When an O atom (bonded to 4 Zn at 1.89 to 1.98 Å) in amorphous In-Zn oxide (In:Zn = 1:5) (defect-free, quenched sample 4) is calculated with HSE06 on r2SCAN geometries (remark: such values missed their lab check; a learned potential made the glass), the C_Q(¹⁷O) is -2.28 MHz.
When an O atom (bonded to 2 In and 2 Zn at 2.03 to 2.13 Å) in amorphous phase of In-Ga-Zn-O with 2:1:2 cation stoichiometry (defect-free, melt-quenched sample 6) is calculated with r²SCAN (remark: such values missed their lab check; a learned potential made the glass; the sign means little, as η is near 1), the C_Q(¹⁷O) is -2.80 MHz and the asymmetry parameter η of the electric field gradient tensor is 0.99.
When an O atom (bonded to 3 In; 2.75 Å from the defect) at interstitial H (charge -1; as a hydroxyl; nearest metals In at 2.5 Å, In at 2.6 Å, In at 2.8 Å, In at 2.9 Å and In at 3.0 Å) in am-In2O3 is calculated with LAK on r2SCAN geometries (remark: such values missed their lab check; a learned potential made the glass; it may ionize in a larger cell; metals trap two of the electrons, and in HSE06 such forms are almost never as stable as charge +1; includes a lasting rearrangement of the glass), the C_Q(¹⁷O) is 4.78 MHz.
When an O atom (bonded to 3 In and 1 Zn; 3.76 Å from the defect) at an O vacancy holding two H (charge 0; as two H on metals; the missing O was bonded to 3 In; nearest metals In at 1.8 Å, In at 2.3 Å, In at 2.4 Å, In at 3.1 Å and In at 3.3 Å) in indium zinc oxide (amorphous, 5 In per 1 Zn) is calculated with LAK on r2SCAN geometries (remark: such values missed their lab check; a learned potential made the glass), the C_Q(¹⁷O) is -3.73 MHz.
When an O atom (bonded to 3 Ga at 1.87 to 1.92 Å) in gallium zinc oxide (amorphous, 2 Ga per 1 Zn) (defect-free, melt-quenched sample 6) is calculated with HSE06 on r2SCAN geometries (remark: such values missed their lab check; a learned potential made the glass), the C_Q(¹⁷O) is 6.88 MHz.
When an O atom (bonded to 4 Zn; 2.63 Å from the defect) at an O vacancy holding one H (charge +1; as H on metal; the missing O was bonded to 2 In and 2 Zn; nearest metals Zn at 1.7 Å, In at 2.0 Å, In at 2.6 Å, Zn at 2.8 Å and Zn at 3.0 Å) in amorphous In-Ga-Zn oxide (In:Ga:Zn = 5:1:6) is calculated with HSE06 on r2SCAN geometries (remark: such values missed their lab check; a learned potential made the glass), the C_Q(¹⁷O) is -2.40 MHz.
When an O atom (bonded to 3 Ga; 3.87 Å from the defect) at an O vacancy with one H 4.0 Å away (charge +1; as H on metal; the missing O was bonded to 3 Ga; the metals nearest to the vacant site are Ga at 1.7 Å, Ga at 2.1 Å, Ga at 2.4 Å, Ga at 3.0 Å and Ga at 3.4 Å) in gallium zinc oxide (amorphous, 5 Ga per 1 Zn) is calculated with HSE06 on r2SCAN geometries (remark: such values missed their lab check; a learned potential made the glass; includes a lasting rearrangement of the glass), the C_Q(¹⁷O) is 5.04 MHz.
When an O atom (bonded to 4 In; 3.35 Å from the defect) at an O vacancy holding two H (charge +2; as one H on metal and a hydroxyl; the missing O was bonded to 1 In and 3 Zn; nearest metals Zn at 1.7 Å, In at 1.9 Å, Zn at 2.2 Å, Zn at 2.7 Å and In at 3.3 Å) in indium zinc oxide (amorphous, 1 In per 2 Zn) is calculated with r²SCAN (remark: such values missed their lab check; a learned potential made the glass), the C_Q(¹⁷O) is -2.90 MHz and the asymmetry parameter η of the electric field gradient tensor is 0.45.